Simulation summary

Task: estimate the G0W0+BSE result for Sc$_{2}$InAlN$_{4}$ (space group Pm) ((010)-plane biaxial strain: +1.5%, cell clamped out of plane).
Answer: refractive index at 589 nm with excitons 2.645

Task: estimate the HSE06+BSE result for ordered Mg$_{0.5}$Cd$_{0.5}$S (space group P$\bar{4}$m2).
Answer: refractive index at 589 nm with excitons 2.508

Task: estimate the HSE06+BSE result for Li2Mg2InGaO6 (space group C2).
Answer: refractive index at 589 nm with excitons 1.914

Task: estimate the HSE06+BSE result for CaBi$_{2}$SnO$_{6}$ (space group R3) (6 GPa).
Answer: refractive index at 589 nm with excitons 2.578

Task: estimate the G0W0+BSE result for BeMg$_{3}$Te$_{4}$ (space group I$\bar{4}$2m).
Answer: refractive index at 589 nm with excitons 2.596

Q: What does G0W0+BSE give for Ba$_{2}$ZrGeO$_{6}$ (space group P4/mmm)?
A: The refractive index at 589 nm with excitons is 2.205.

Q: What does HSE06+BSE give for ordered Ga$_{0.5}$Al$_{0.5}$N (space group P4/mmm) ((100)-plane biaxial strain: +1%)?
A: The refractive index at 589 nm with excitons is 2.556.

Task: estimate the HSE06+BSE result for aluminum nitride (space group R3m).
Answer: refractive index at 589 nm with excitons 2.173
In the lab, AlN (wurtzite, P63mc) shows a refractive index of 2.15 (300 K, infrared).

Q: What does HSE06+BSE give for Sr2Sc2O5 (space group C2/m)?
A: The refractive index at 589 nm with excitons is 2.049.

Q: What does HSE06+BSE give for AlBN$_{2}$ (space group R3m) ((0001)-plane biaxial strain: +3%)?
A: The refractive index at 589 nm with excitons is 2.307.

Q: What does HSE06+BSE give for AlB$_{3}$N$_{4}$ (space group P$\bar{4}$3m) (-1.5% [110] uniaxial strain, lateral dimensions fixed)?
A: The refractive index at 589 nm with excitons is 2.192.

Task: estimate the HSE06+BSE result for PbBrI (space group R-3m).
Answer: refractive index at 589 nm with excitons 2.641

Q: What does HSE06+BSE give for ScInAl$_{2}$N$_{4}$ (space group P2/m) ((001)-plane biaxial strain: -1%)?
A: The refractive index at 589 nm with excitons is 2.676.

Task: estimate the HSE06+BSE result for lithium thiophosphate (space group I$\bar{4}$3m).
Answer: refractive index at 589 nm with excitons 2.487

Q: What does G0W0+BSE give for Mg$_{2}$ZnO$_{3}$ (space group I4/mmm)?
A: The refractive index at 589 nm with excitons is 1.863.

Q: What does HSE06+BSE give for BaAl2O4 (space group Ama2) (+1% biaxial strain in the (001) plane)?
A: The refractive index at 589 nm with excitons is 1.793.
Measurements on unstrained BaAl2O4 (P63) find a refractive index of 1.683 (at 589 nm).

Q: What does HSE06+BSE give for krypton (space group Pm$\bar{3}$n) (3 GPa)?
A: The refractive index at 589 nm with excitons is 1.638.
Measurements on Kr (solid, Fm-3m) at ambient pressure find a refractive index of 1.367 (at 589 nm, 67 K).

Q: What does G0W0+BSE give for Sc$_{2}$InN$_{3}$ (space group P$\bar{3}$m1) (uniaxially strained by +0.5% along [0001])?
A: The refractive index at 589 nm with excitons is 3.123.

Task: estimate the HSE06+BSE result for ferroelectric orthorhombic hafnium oxide (uniaxially strained by -3% along [010]).
Answer: refractive index at 589 nm with excitons 2.255
In experiments on unstrained HfO2 (phase not stated), the refractive index is 1.95 (infrared).

Task: estimate the HSE06+BSE result for HfSn$_{2}$SiO$_{8}$ (space group Cmm2).
Answer: refractive index at 589 nm with excitons 2.007

Task: estimate the HSE06+BSE result for YAlO$_{2}$S (space group P4mm).
Answer: refractive index at 589 nm with excitons 2.208

Q: What does G0W0+BSE give for Cu$_{2}$ZnI$_{4}$ (space group I$\bar{4}$2m) (uniaxially strained by +2% along [100])?
A: The refractive index at 589 nm with excitons is 2.506.

Task: estimate the HSE06+BSE result for LuBiO$_{3}$ (space group R3c).
Answer: refractive index at 589 nm with excitons 2.471

Q: What does G0W0+BSE give for Sr$_{2}$CaO$_{3}$ (space group P$\bar{3}$m1)?
A: The refractive index at 589 nm with excitons is 1.954.